DFT results

## monoclinic YNiZn<sub>3</sub> (space group P2<sub>1</sub>/m), (001) facet, 13.0 Å thick
HISS results
vacuum work function: 3.27 eV

## trigonal TiNb<sub>2</sub>Ru<sub>3</sub> (space group P-3m1), (11-20) facet, 8.8 Å thick
vdW-DF3-opt1 results
vacuum work function: 4.60 eV

## monoclinic La<sub>2</sub>AgF<sub>8</sub> (space group C2/m), (010) facet, 11.3 Å thick
r2SCAN+SOC results
vacuum work function: 6.27 eV

## tetragonal Sc<sub>4</sub>Zn (space group I4/mmm), (101) facet, 12.7 Å thick
HSE06 results
vacuum work function: 3.05 eV

## Pt<sub>6</sub>Cu<sub>5</sub>Sb, (001) slab, thickness t ≈ 12 Å (ordered-cell indices), Ag substitution at the outermost Cu sites
r²SCAN results
vacuum work function: 4.85 eV

## LaCuIn<sub>2</sub>, (001) slab, thickness t ≈ 11 Å (ordered-cell indices), Ga substitution at the outermost In sites
r²SCAN results
vacuum work function: 3.97 eV

## tetragonal ZrMn<sub>2</sub>B<sub>2</sub> (space group I4/mmm), (100) facet, 6.7 Å thick
PBEsol results
vacuum work function: 4.45 eV

## Mg2Ir3Sb, (10-10) film, about 8 Å thick (on the ordered crystal's own axes), with In for the outermost Mg
optB88-vdW results
vacuum work function: 4.73 eV

## tetragonal ScMnPt<sub>2</sub> (space group I4/mmm), (100) facet, 8.2 Å thick
vdW-DF results
vacuum work function: 3.71 eV

## orthorhombic NbV<sub>2</sub>C (space group Cmcm), (010) facet, 8.8 Å thick
optB88-vdW results
vacuum work function: 4.05 eV

## monoclinic Ag<sub>8</sub>Al<sub>3</sub> (space group C2/m), (001) facet, 10.1 Å thick
rev-vdW-DF2 results
vacuum work function: 4.45 eV

## tetragonal Ca<sub>4</sub>AuZn (space group P4/mmm), (101) facet, 10.5 Å thick
rev-vdW-DF2 results
vacuum work function: 2.88 eV